Computed values

amorphous HfO2 with 6.7 OH per nm², Hf(NO3)4 adsorbed, 1.19 nm² cell by transition-state theory on rev-vdW-DF2//r2SCAN+rVV10 (remark: not checked against measurements; a lower, reacted state exists; one patch of a glass that a learned potential made) -> Arrhenius activation energy for molecular desorption (250 °C) 1.93 eV, lg(k_des/s⁻¹), molecular desorption, T = 150 °C -2.4, lg(k_des/s⁻¹), molecular desorption, T = 250 °C 2.0, lg(k_des/s⁻¹), molecular desorption, T = 350 °C 5.0, lg(k_des/s⁻¹), molecular desorption, T = 450 °C 7.2
amorphous In-Ga-Zn oxide (In:Ga:Zn = 2:1:1), O atom (bonded to 2 In, 1 Ga and 1 Zn; 2.93 Å from the defect) at an O vacancy (charge +2; the missing O was bonded to 2 In, 1 Ga and 1 Zn; nearest metals In at 2.1 Å, Zn at 2.4 Å, Ga at 2.4 Å, In at 2.7 Å and In at 3.5 Å) by HSE06 on r2SCAN geometries (remark: such values missed their lab check; a learned potential made the glass; the structure isn't a minimum in HSE06) -> electric quadrupole coupling constant C_Q of the O-17 nucleus -1.27 MHz
TiN (titanium(III) nitride) [Fm-3m], under uniaxial compression along [111], all other stress components relaxed by DFT (r2SCAN) -> energy increase ΔE over the unstrained state at 0.8% compressive strain 0.8 meV/atom, energy increase ΔE over the unstrained state at 2% compressive strain 5.3 meV/atom, energy increase ΔE over the unstrained state at 4% compressive strain 21.7 meV/atom, energy increase ΔE over the unstrained state at 6% compressive strain 49.2 meV/atom, energy increase ΔE over the unstrained state at 8% compressive strain 88.2 meV/atom, energy increase ΔE over the unstrained state at 10% compressive strain 139.2 meV/atom
gaseous AlCpMe2⁻, doublet, rearranged, anion of: (cyclopentadienyl)dimethylaluminium by ωB97X-D3(BJ) (remark: the ion is at best metastable) -> minimum interatomic separation between Al and C 1.992 Å
Ti(NH3) + F⁺ + 2e⁻ channel in the electron ionization of gas-phase TiF(NH3) by ωB97M-V//ωB97X-D3(BJ) (remark: not checked against measurements; a ground state's spin is unsure) -> thermochemical threshold at 0 K 23.42 eV
ordered Hf0.5Zr0.5O2 [Pc], Zr monovacancy (VZr), total magnetization (μB): 1 for q = -1, 0 for q = -2 by DD-r2SCAN + one-dimensional multiphonon theory with HSE06 coupling (remark: the host also self-traps holes; from an extrapolated curve; near or past the s-wave limit, so it only shows fast capture; such values missed their lab check badly, and real capture can be far faster) -> hole capture cross section by direct multiphonon emission at room temperature for the defect in charge state -2 2.7e-14 cm²
SiH3SiH2SiH2 dissociation into SiH2SiH2 and SiH3 on the Ni-terminated (100) surface of δ-Ni2Si (lattice axes b < a < c) by harmonic transition-state theory on rev-vdW-DF2 (remark: this method missed its lab check on barriers; an earlier saddle may be higher) -> log10 kb (s⁻¹ per site, unit coverages) at 300 °C 6.2
A15 V3Sb [Pm-3n], r2SCAN structure by LAK -> specific Sharvin conductance, (001) plane 0.211 ×10¹⁵ S/m², specific Sharvin conductance, (110) plane 0.220 ×10¹⁵ S/m², specific Sharvin conductance, (111) plane 0.222 ×10¹⁵ S/m²
Br_Se defect in a free-standing 1T-PtSe2 monolayer by rev-vdW-DF2 (remark: not checked against measurements) -> formation energy in the 0 charge state from solid Br and solid Se 0.78 eV
a-InZnO (In:Zn = 1:1), O atom (bonded to 3 In and 1 Zn at 2.01 to 2.27 Å), pristine, quenched model 1 by HSE06 on r2SCAN geometries (remark: such values missed their lab check; a learned potential made the glass) -> electric quadrupole coupling constant C_Q of the O-17 nucleus 0.92 MHz
CH3C(C)(CH3)NH2 adsorbed on Ru(0001) by optB88-vdW//rev-vdW-DF2 (remark: the same calculation in rev-vdW-DF2 missed its lab check) -> ΔEf (vs. CH4(g), NH3(g), H2(g)) 1.87 eV
InGaZnO4 (amorphous, low density, 5.53 g/cm³), O atom (of those within 4 Å) whose 1s level changes most at an O vacancy (charge 0) by LAK ΔSCF on r2SCAN geometries (remark: not checked against measurements; a learned potential made the glass; some sites may ionize in a larger cell; some sites include a lasting rearrangement of the glass) -> mean O 1s core-level binding-energy shift over 31 sites (relative to the O mean in the defect-free film) -0.11 eV, O 1s binding energy minus its mean over O atoms in the defect-free film, lowest of 31 sites -1.14 eV, highest of 31 site-resolved oxygen 1s binding-energy shifts, with the oxygen mean in the defect-free film taken as zero 1.24 eV, 1σ width of the O 1s core-level shift (CLS) distribution for 31 sites 0.57 eV, O 1s core-level shift (CLS) from the mean O 1s binding energy of the defect-free film, averaged over the 5 sites with 2 Ga and 1 Zn nearest neighbours 0.13 eV, O 1s core-level shift (CLS) from the mean O 1s binding energy of the defect-free film, averaged over the 4 sites with 2 In and 1 Ga nearest neighbours -0.32 eV